First-principles data

At the HSE06@PBE level, Al3BGa2N6 in No. 157 (-2% isotropic strain within the (0001) plane) shows a theoretical band gap E_g of 5.02 eV.
According to DFT-PBEsol, Co5Fe9Ni2 in No. 123 (ε = -3.6% along [100], all other strain components zero) has a theoretical band gap E_g of 0.00 eV.
According to HSE06@PBE, Cs2NO6P in No. 6 has a theoretical band gap E_g of 5.09 eV.
According to DFT-HSE06, AlNbO4 in No. 115 has a theoretical band gap E_g of 3.60 eV.
At the DFT-PBE level, Al2CoTi in No. 123 shows a theoretical band gap E_g of 0.00 eV.
At the HSE06@PBE level, ordered Ge1.5Si1.5N4 in No. 5 (at the lattice parameters of Hf3Si3N8) shows a theoretical band gap E_g of 3.00 eV.
At the HSE06@PBE level, β-Si3N4 in P63/m (-0.75% biaxial strain in the (0001) plane) shows a theoretical band gap E_g of 5.59 eV. Measurements on unstrained Si3N4 (amorphous) find a band gap of 5.0 eV (approximate value).
At the WC level, CaHfO6PbTi in No. 6 (at a pressure of 3 GPa) (remark: doubtful: the cells may differ in a second way, such as a distortion that only some of them made, so their differences needn't come from the stated change) shows a theoretical band gap E_g of 2.45 eV.